Calculated properties

Zn8Mg3Y (R3m, no. 160) was studied in r2SCAN, where its average Y Bader charge equals 1.47 e, its average Mg Bader charge equals 1.53 e and its average Zn Bader charge equals -0.76 e.
Within r2SCAN, Ti4AlS8 (R-3m, no. 166) is found to have an ω_p of 1.67 eV, an rms Fermi velocity ⟨v_F²⟩^(1/2) of 2.54 ×10⁵ m/s, a ρλ of 49.5 ×10⁻¹⁶ Ω m², a lowest free-carrier plasma energy of 1.20 eV, a maximum plasma frequency of 1.86 eV and a figure of merit ρλ along the optimal transport axis of 40.4 ×10⁻¹⁶ Ω m².